DFT results

Formula, Space group, Theory, Permittivity at 633 nm (ε1), Permittivity at 633 nm (ε2)
tetragonal niobium boride Nb2B, "I4/mcm, No. 140", r²SCAN, 4.6, 28
trigonal Au-In-Al-Sn compound Au4In2AlSn3, "P3m1, No. 156", r²SCAN, -21, 29
HfRhPdZn, I-4m2, r²SCAN, 1.6, 18
Ca2Pd2Ag, C2/c, r²SCAN, -4.3, 12
Cu3AuZn2, C2/c, r²SCAN, -13, 6.5
rhombohedral Sc-Rh-Cu-Ag compound Sc4RhCu2Ag, "R-3m, No. 166", r²SCAN, -4.0, 7.5
CaLa2Sn5, Cmcm, r²SCAN, -3.0, 26
hexagonal scandium magnesium palladium germanide Sc3Mg3PdGe2, "P-62m, No. 189", r²SCAN, 3.3, 19